When a Pb atom occupying a Lu lattice site ($\mathrm{Pb_{Lu}}$) in ScLuB$_2$S$_6$ [R-3, #148] (site fraction 1/4) is calculated with r²SCAN (remark: doubtful), the total magnetic moment per cell is 0.497 μ_B and the maximum spin magnetic moment on a single atom is 0.057 μ_B.

We ran RPBE on a P atom occupying an O lattice site ($\mathrm{P_{O}}$) (next to 2 Ta) in TaScBa$_2$O$_6$ [Amm2, #38] (dopant: P, 8.33%) and found that its total magnetic moment per cell is 0.938 μ_B and its maximum spin magnetic moment on a single atom is 0.306 μ_B.

We ran r²SCAN on a neutral Ti vacancy defect ($\mathrm{v_{Ti}}$) (site 1 of 2) in Ti$_3$PbO$_8$ [Cmmm, #65] (supercell of 24 atoms) and found that its total magnetic moment per cell is 4 μ_B and its maximum spin magnetic moment on a single atom is 0.766 μ_B.

When a neutral O vacancy defect ($\mathrm{v_{O}}$) (site 1 of 2) in FeBi$_2$ScO$_6$ [R3, #146] (supercell of 30 atoms) is calculated with PBEsol (remark: not the ground state; doubtful: the moment doesn't fit the electron count, so bands are partly filled on this k-mesh), the total magnetic moment per cell is 13.38 μ_B and the maximum spin magnetic moment on a single atom is 3.586 μ_B.

When a neutral Sn vacancy defect ($\mathrm{v_{Sn}}$) in SnGeO$_4$ [Pmn2$_1$, #31] (supercell of 24 atoms) is calculated with PBE, the total magnetic moment per cell is 3.938 μ_B and the maximum spin magnetic moment on a single atom is 0.427 μ_B.

When a neutral Sb vacancy defect ($\mathrm{v_{Sb}}$) (next to 3 Al and 1 In) in Al$_2$In$_4$P$_3$Sb$_3$ [P3m1, #156] (supercell of 36 atoms) is calculated with vdW-DF-C09 (remark: doubtful: the moment doesn't fit the electron count, so bands are partly filled on this k-mesh), the total magnetic moment per cell is 0.549 μ_B and the maximum spin magnetic moment on a single atom is 0.091 μ_B.

When a Ta atom occupying a W lattice site ($\mathrm{Ta_{W}}$) in MoWO$_6$ [P4cc, #103] (site fraction 1/4) is calculated with LAK (remark: doubtful: the moment doesn't fit the electron count, so bands are partly filled on this k-mesh), the total magnetic moment per cell is 0.550 μ_B and the maximum spin magnetic moment on a single atom is 0.072 μ_B.

We ran PBEsol on a Ti atom occupying a Cr lattice site ($\mathrm{Ti_{Cr}}$) in CrCuO$_2$ [C2/m, #12] (site fraction 1/8) and found that its total magnetic moment per cell is 2.054 μ_B and its maximum spin magnetic moment on a single atom is 2.666 μ_B.

We ran PBEsol on a C atom occupying a N lattice site ($\mathrm{C_{N}}$) (next to 2 Al and 2 Ga) in Al$_2$GaN$_3$ [Cmc2$_1$, #36] (site fraction 1/18) and found that its total magnetic moment per cell is 0.999 μ_B and its maximum spin magnetic moment on a single atom is 0.264 μ_B.

We ran mBJ on a C atom occupying a N lattice site ($\mathrm{C_{N}}$) in chalcopyrite BeSiN$_2$ (site fraction 1/16) and found that its total magnetic moment per cell is 1 μ_B and its maximum spin magnetic moment on a single atom is 0.374 μ_B.

We ran PBE+D3(BJ) on a Sn atom occupying a Bi lattice site ($\mathrm{Sn_{Bi}}$) in Al$_3$BiO$_6$ [R3, #146] (site fraction 1/4) and found that its total magnetic moment per cell is 1 μ_B and its maximum spin magnetic moment on a single atom is 0.340 μ_B.

We ran PBEsol on a neutral Na vacancy in NaLiNb2O6 [R3] (40-atom cell) (remark: doubtful: the moment doesn't fit the electron count, so bands are partly filled on this k-mesh) and found that its total magnetic moment per cell is 0.773 μ_B and its maximum spin magnetic moment on a single atom is 0.054 μ_B.

We ran revPBE on a N atom occupying an O lattice site ($\mathrm{N_{O}}$) (next to 2 Nb) in NbRuBa$_2$O$_6$ [P4/mmm, #123] (dopant: N, 8.33%) (remark: doubtful) and found that its total magnetic moment per cell is 2.961 μ_B and its maximum spin magnetic moment on a single atom is 1.023 μ_B.

We ran PBE on neutral antisite Na on the Pt sublattice ($\mathrm{Na_{Pt}}$) in PtNa$_2$O$_2$ [Immm, #71] (biaxially strained by -1.2% in the (001) plane, cell of 35 atoms) and found that its total magnetic moment per cell is 0.995 μ_B and its maximum spin magnetic moment on a single atom is 0.190 μ_B.

We ran PW91 on a vanadium atom occupying a Hf lattice site in WHfLi$_2$O$_6$ [R3, #146] (site fraction 1/4) (remark: doubtful) and found that its total magnetic moment per cell is 1 μ_B.

We ran PBE on a Br atom occupying a Se lattice site ($\mathrm{Br_{Se}}$) (site 1 of 4) in MoW$_3$Se$_8$ [Pmm2, #25] (site fraction 1/16) (remark: doubtful) and found that its total magnetic moment per cell is 0.006 μ_B and its maximum spin magnetic moment on a single atom is 0.002 μ_B.

When a Ti atom occupying a Ga lattice site ($\mathrm{Ti_{Ga}}$) in AlGaO$_3$ [R3c, #161] (site fraction 1/8) is calculated with PBE, the total magnetic moment per cell is 0.925 μ_B and the maximum spin magnetic moment on a single atom is 0.786 μ_B.

We ran PBE+U on a Ti atom occupying a Cr lattice site ($\mathrm{Ti_{Cr}}$) in a sheet of CrCl$_3$ (site fraction 1/8) and found that its total magnetic moment per cell is 22 μ_B and its maximum spin magnetic moment on a single atom is 2.899 μ_B.

We ran PBE on a neutral Hf vacancy in a sheet of HfS2 (36-atom cell) (remark: doubtful: the moment doesn't fit the electron count, so bands are partly filled on this k-mesh) and found that its total magnetic moment per cell is 3 μ_B and its maximum spin magnetic moment on a single atom is 0.495 μ_B.

We ran PBE+D3(BJ) on a Sn atom occupying an In lattice site ($\mathrm{Sn_{In}}$) in InF$_3$ [R-3c, #167] (site fraction 1/8) (remark: doubtful) and found that its total magnetic moment per cell is 0.407 μ_B and its maximum spin magnetic moment on a single atom is 0.108 μ_B.

We ran PBEsol on a vanadium atom occupying a Mo lattice site in a sheet of MoWS$_2$Te$_2$ (25% V-doped, at an in-plane biaxial strain of +2.4%) and found that its total magnetic moment per cell is 0.993 μ_B and its maximum spin magnetic moment on a single atom is 0.363 μ_B.

When a Hf atom occupying a Ta lattice site ($\mathrm{Hf_{Ta}}$) in NbTaO$_5$ [Pm, #6] (site fraction 1/4) is calculated with PBE (remark: doubtful), the total magnetic moment per cell is 0.219 μ_B and the maximum spin magnetic moment on a single atom is 0.018 μ_B.

We ran rSCAN on a neutral N vacancy defect ($\mathrm{v_{N}}$) in willemite-II Si$_3$N$_4$ [I-43d, #220] (supercell of 28 atoms) and found that its total magnetic moment per cell is 1 μ_B and its maximum spin magnetic moment on a single atom is 0.103 μ_B.

We ran PBEsol on a neutral Si vacancy (next to 1 Ge and 3 Si) in Si7Ge [P-43m] (32-atom cell) (remark: doubtful: the moment doesn't fit the electron count, so bands are partly filled on this k-mesh) and found that its total magnetic moment per cell is 0.526 μ_B and its maximum spin magnetic moment on a single atom is 0.041 μ_B.